Computed values

Calculations on Zn2MgCa3N2P2 in No. 6 with hybrid DFT (HSE06) yield a calculated band gap of 1.6 eV.

With HSE06+D3, we obtain for Ge2S3H2 in No. 148 (+1.5% (0001) biaxial strain) a volume of 22 Å³/atom.

With PBEsol+U, we obtain for delafossite CuScO2 in No. 166 (+1.5% (0001) biaxial strain) (remark: doubtful) a hole mass (harmonic mean over directions) of 1.895 m_e.

Calculations on NaAs3O4Br2 in Amm2 with DFT (r2SCAN) yield a formation energy of -1.1 eV/atom.